Formula & Symmetry & Case & Theory & Work function [eV] \\
\hline
hexagonal Au3CaZn3 & P63/m & (0001)-oriented surface, 10.5 Å thick film & GGA-PBEsol & 3.41 \\